Formula & Symmetry & System & Method & Remark & Specific surface energy [J/m^2] \\
\hline
B2 ruthenium aluminide (1 1 0) surface & Pm-3m & 10.5 Å slab & DFT (PBE) & doubtful: it includes the strain energy of another functional's geometry & 2.25 \\